near-interface oxygen vacancy in a-ZrO$_2$/a-Al$_2$O$_3$, 1.7 Å into the amorphous ZrO2 from interface 2, at a site bonded to 1 Al + 2 Zr by r2SCAN meta-GGA (remark: one site in one model; one charge is only metastable; the glass itself may hold the carrier; includes a wider rearrangement of the stack; the carrier is trapped on other atoms nearby; not converged with the cell's size; the same calculation in HSE06 missed its lab check) → +1/0 CTL referenced to the VBM of amorphous ZrO$_2$ 4.15 eV